We ran PBEsol on hexagonal SrNiP (P-6m2) (on the lattice of SrPtP) (remark: doubtful) and found that its largest spin moment on one atom is 0.000 μB.
When tetragonal MnZn₂CoSe₄ (P-42m) is calculated with HSE06, the largest spin moment on one atom is 4.416 μB.
When orthorhombic Li₃RhO₄ (Cmmm) (-1% biaxial strain in the (010) plane) is calculated with LDA, the largest spin moment on one atom is 0.878 μB.
We ran OFR2 on cubic ZnRh₂ (Fd-3m) (on the lattice of MgRh2) and found that its largest spin moment on one atom is 0.000 μB.
When monoclinic MnGaP₂O₈ (C2) (on the lattice of AlGaP2O8) is calculated with r²SCAN, the largest spin moment on one atom is 3.373 μB.
When CaInVF6 (P312) is calculated with PBEsol, the largest spin moment on one atom is 1.621 μB.
We ran r²SCAN on trigonal CoCu₂In₂ (P3m1) (remark: doubtful) and found that its largest spin moment on one atom is 1.542 μB.
We ran HSE06 on monoclinic FeC₂N₂SeS (Cm) (remark: not the ground state) and found that its largest spin moment on one atom is 3.458 μB.
We ran vdW-DF-cx on triclinic BaSr₂NiS₂O₂ (P1) and found that its largest spin moment on one atom is 1.212 μB.
When rhombohedral GdAgO₂ (R-3m) is calculated with PBEsol+U, the largest spin moment on one atom is 6.843 μB.
When cubic NiZrF₆ (Fm-3m) (-1.5% biaxial strain in the (001) plane) is calculated with BLYP+U+SOC, the largest spin moment on one atom is 1.858 μB and the largest orbital moment on one atom, in size is 0.165 μB.
When monoclinic Rb₄RuO₄ (C2/m) is calculated with r²SCAN, the largest spin moment on one atom is 1.129 μB.
We ran M06-SX on monoclinic Li₂ScMnSe₄ (P2/m) and found that its largest spin moment on one atom is 4.326 μB.
When tetragonal Cu₂FeI₄ (I-42m) is calculated with r²SCAN, the largest spin moment on one atom is 3.454 μB.
When monoclinic Gd₃RbK₂S₆ (C2/m) is calculated with LDA, the largest spin moment on one atom is 6.910 μB.
When triclinic ZnCuP₂O₇ (P1) is calculated with HSE06, the largest spin moment on one atom is 0.797 μB.
We ran LDA+U on orthorhombic BaMo₂O₄ (Imma) and found that its largest spin moment on one atom is 2.524 μB.
When cubic ScCo₄Au (F-43m) is calculated with PBEsol+SOC, the largest spin moment on one atom is 1.489 μB and the largest orbital moment on one atom, in size is 0.087 μB.
We ran HSE06 on tetragonal La₂FeAlO₆ (I4/m) (-1.5% biaxial strain in the (001) plane) (remark: not the ground state) and found that its largest spin moment on one atom is 4.135 μB and its mean in-plane stress, positive in tension is -5.300 GPa.
We ran N12-SX on tetragonal PdFeOTe (P4/nmm) (at 4.5 GPa) and found that its largest spin moment on one atom is 3.329 μB.
We ran rev-vdW-DF2 on BaSr2NiO4 (C2/c) and found that its largest spin moment on one atom is 1.253 μB.
We ran HSE06 on 2H-vanadium disulfide and found that its largest spin moment on one atom is 1.087 μB.
We ran rMS-RPBEl on Fe2P2O7 (C2/m) and found that its largest spin moment on one atom is 3.676 μB.
When cubic Pb₂MnTeO₆ (Fm-3m) (on the lattice of Ba2MnTeO6) is calculated with r²SCAN, the largest spin moment on one atom is 4.370 μB.
When cubic Gd₃ScO (Pm-3m) is calculated with sX-LDA (remark: not the ground state), the largest spin moment on one atom is 7.195 μB.
We ran r²SCAN+SOC on tetragonal Lu₂CrAuC (P4/mmm) (at 4 GPa) (remark: doubtful: differences from other cells or methods may come from unequal k-meshes, smearings or other settings) and found that its largest spin moment on one atom is 2.883 μB.
When MoPt2S6 (C2/m) is calculated with HSE06, the largest spin moment on one atom is 1.550 μB.
When InFeNAs (R3m) is calculated with HSE12s, the largest spin moment on one atom is 3.823 μB.
When orthorhombic Eu₄SSe₂Te (Cmmm) is calculated with HSE06, the largest spin moment on one atom is 6.949 μB.
We ran HSEsol on NiGaO3 (P63/mmc) (-0.5% biaxial strain in the (11-20) plane) and found that its largest spin moment on one atom is 0.946 μB, its energy relative to the unstrained cell is -36.18 meV/atom and its mean in-plane stress, positive in tension is 3.718 GPa.
We ran HSE06 on KLa2FeO6 (R-3) and found that its largest spin moment on one atom is 2.807 μB.
When rhombohedral NiF3 (R-3c) is calculated with HSE12s, the largest spin moment on one atom is 1.256 μB.